Calculated properties

crystal & symmetry & functional & density of states at the Fermi level [per eV per atom] \\
\hline
Mg2IrAu & P4/mmm & r2SCAN & 0.21 \\